Simulation summary

When substitutional N on an O site near the amorphous Al2O3/amorphous InGaZnO4 interface (2.7 Å into the a-InGaZnO4 from interface 2) is calculated with HISS (remark: one site in one model; shallow levels aren't counted; includes a wider rearrangement of the stack), the stable charge with the Fermi level at the VBM of amorphous InGaZnO4 is 3 e and the stable charge with the Fermi level at the CBM of amorphous InGaZnO4 is -1 e.
We ran HISS on a V_O–NH complex near the a-SiO2/a-InGaZnO4 interface (model 2) (2.3 Å into the a-InGaZnO4 from interface 1) (remark: one site in one model; shallow levels aren't counted; the passivant doesn't stay bonded at the defect; includes a wider rearrangement of the stack) and found that its stable charge with the Fermi level at the VBM of amorphous InGaZnO4 is 4 e and its stable charge with the Fermi level at the CBM of amorphous InGaZnO4 is 0.00 e.